Calculated properties

tetragonal PbTiO3 / r²SCAN for the defects, against the other code's G0W0 band edges / p-type limit of EF − EV(G0W0): 0.66 eV / n-type doping limit below the G0W0 CBM: 0.60 eV
NaCuO2 (#12) / r²SCAN for the defects, against the other code's G0W0 band edges / p-type limit of EF − EV(G0W0): -0.05 eV / n-type doping limit below the G0W0 CBM: -0.87 eV
tetragonal SrWO4 / r²SCAN for the defects, against the other code's G0W0 band edges / p-type limit of EF − EV(G0W0): 1.82 eV / n-type doping limit below the G0W0 CBM: 1.00 eV
Zn2AlO2N (#36) / r²SCAN for the defects, against the other code's G0W0 band edges / p-type limit of EF − EV(G0W0): 2.51 eV / n-type doping limit below the G0W0 CBM: 0.29 eV
Hf7SnO16 (#1) / r²SCAN for the defects, against the other code's G0W0 band edges / p-type limit of EF − EV(G0W0): 1.47 eV / n-type doping limit below the G0W0 CBM: 0.96 eV
BaAg2O2 (#141) / r²SCAN for the defects, against the other code's G0W0 band edges / p-type limit of EF − EV(G0W0): 0.34 eV / n-type doping limit below the G0W0 CBM: 1.53 eV
columbite CaNb2O6 / r²SCAN for the defects, against the other code's G0W0 band edges / p-type limit of EF − EV(G0W0): 2.09 eV
SrAl4O7 (#15) / r²SCAN for the defects, against the other code's G0W0 band edges / p-type limit of EF − EV(G0W0): 1.49 eV / n-type doping limit below the G0W0 CBM: -0.14 eV